DFT results

According to PBEsol+DMFT, SrRh<sub>2</sub>B<sub>2</sub>N (I4/mmm, tetragonal) has a computed E<sub>g</sub> of 0.0 eV.
According to HSE06, V<sub>5</sub>In (Cmmm, orthorhombic) (in the V<sub>5</sub>Al lattice) has a computed E<sub>g</sub> of 0.0 eV.